Computed values

Q: What does the DFT code (rVV10) give for the CAN-structured SiO$_{2}$ molecular sieve under 3 bar at 355 K (Xe alone)?
A: The heat of adsorption (−ΔH$_{ads}$) is 38.7 kJ/mol, the guest diffusion barrier is 0.101 RT and the log10(K$_{H}$ [mmol g⁻¹ bar⁻¹]) is 1.88.